DFT results

Formula; Symmetry; Method; Remark; Result; lab value
C4CdMg3O12; R32, No. 155; DFT-HSE06; -; "theoretical smallest direct band-gap energy E_g,dir 5.87 eV; theoretical band gap including spin-orbit coupling 5.79 eV"; -
Ca2Mg2As2O; I4/mmm; DFT-HSE06; -; "theoretical smallest direct band-gap energy E_g,dir 1.78 eV; theoretical band gap including spin-orbit coupling 1.66 eV"; -
O4PbRb4; P-1, No. 2; DFT-HSE06; -; "theoretical smallest direct band-gap energy E_g,dir 3.16 eV; theoretical band gap including spin-orbit coupling 3.14 eV; theoretical smallest direct gap including spin–orbit coupling (SOC) 3.17 eV"; -
AgF6IrRb; C2, No. 5; DFT-HSE06; -; theoretical smallest direct band-gap energy E_g,dir 2.15 eV; -
AcS6Tb3; P21/m, No. 11; DFT-HSE06; 4f levels left out; "theoretical smallest direct band-gap energy E_g,dir 1.94 eV; theoretical band gap including spin-orbit coupling 1.91 eV; theoretical smallest direct gap including spin–orbit coupling (SOC) 1.91 eV"; -
CuHO5SrV; P212121, No. 19; DFT-HSE06; -; theoretical smallest direct band-gap energy E_g,dir 3.98 eV; -
Na4TiO4; P-1; GW (G₀W₀@r²SCAN); -; "theoretical smallest direct band-gap energy E_g,dir 6.07 eV; quasiparticle weight at the valence band maximum 0.76; CBM quasiparticle weight Z 0.86"; -
CdCl6Sn2; C2/m, No. 12; r²SCAN+rVV10; -; "theoretical smallest direct band-gap energy E_g,dir 3.38 eV; theoretical band gap including spin-orbit coupling 3.14 eV"; -
H8O8PdSr2; P21/c, No. 14; DFT-HSE06; -; "theoretical smallest direct band-gap energy E_g,dir 4.10 eV; theoretical band gap including spin-orbit coupling 4.04 eV"; -
ternary skutterudite Ge3Rh2Se3; -; DFT-r2SCAN; -; theoretical smallest direct band-gap energy E_g,dir 0.65 eV; -
Ga5La3O14Si; P3, No. 143; DFT-HSE06; -; "theoretical smallest direct band-gap energy E_g,dir 5.54 eV; theoretical band gap including spin-orbit coupling 5.54 eV"; -
Cd5SSe4; P3m1, No. 156; DFT-HSE06; -; "theoretical smallest direct band-gap energy E_g,dir 1.57 eV; theoretical band gap including spin-orbit coupling 1.44 eV; theoretical smallest direct gap including spin–orbit coupling (SOC) 1.44 eV"; -
Bi2I9Tl3; P21/c, No. 14; r²SCAN+rVV10; -; "theoretical smallest direct band-gap energy E_g,dir 2.47 eV; theoretical band gap including spin-orbit coupling 1.51 eV"; -
N2PaSbU; I4mm, No. 107; DFT-HSE06; -; theoretical smallest direct band-gap energy E_g,dir 0.46 eV; -
LiBa2NpO6; C2/m; DFT-HSE06; -; "theoretical smallest direct band-gap energy E_g,dir 2.96 eV; theoretical band gap including spin-orbit coupling 2.61 eV; theoretical smallest direct gap including spin–orbit coupling (SOC) 2.61 eV"; -
γ-MnO(OH); P21/c; GW (G₀W₀@r²SCAN); -; "theoretical smallest direct band-gap energy E_g,dir 2.72 eV; theoretical band gap including spin-orbit coupling 2.72 eV; quasiparticle weight at the valence band maximum 0.69; CBM quasiparticle weight Z 0.69"; -
CeGaMn2O6; R3, No. 146; r²SCAN+U; -; theoretical smallest direct band-gap energy E_g,dir 0.16 eV; -
B2NiO6Tl; R-3, No. 148; DFT-HSE06; -; "theoretical smallest direct band-gap energy E_g,dir 1.81 eV; theoretical band gap including spin-orbit coupling 1.71 eV"; -
Cl9Cs2KSb2; P-3m1, No. 164; DFT-HSE06; -; "theoretical smallest direct band-gap energy E_g,dir 2.96 eV; theoretical band gap including spin-orbit coupling 2.64 eV; theoretical smallest direct gap including spin–orbit coupling (SOC) 2.78 eV"; -
cuprite-type Ag2O; -; GW (G₀W₀@HSE06); -; "theoretical smallest direct band-gap energy E_g,dir 1.78 eV; quasiparticle weight at the valence band maximum 0.77; CBM quasiparticle weight Z 0.80"; band gap = 1.2 eV (300 K)
K3Bi2PuSe6; C2/m; DFT-HSE06; -; theoretical smallest direct band-gap energy E_g,dir 2.49 eV; -
CeOsP2; R-3m, No. 166; DFT-HSE06; -; "theoretical smallest direct band-gap energy E_g,dir 1.01 eV; theoretical band gap including spin-orbit coupling 0.35 eV; theoretical smallest direct gap including spin–orbit coupling (SOC) 0.90 eV"; -
Br6CaRbU; P-31c, No. 163; DFT-HSE06; -; theoretical smallest direct band-gap energy E_g,dir 3.30 eV; -
C14H6CuN7; C2221, No. 20; DFT-HSE06; -; "theoretical smallest direct band-gap energy E_g,dir 3.36 eV; theoretical band gap including spin-orbit coupling 3.23 eV"; -